Compound & Space group & Theory & Remark & Energy of mixing from CaBiSe2F and CaSbSe2F in the P4/nmm structure [meV/atom] \\
\hline
Ca2BiSbSe4F2 & Imma & optB88-vdW & doubtful: it includes the strain energy of another functional's geometry & 1.459 \\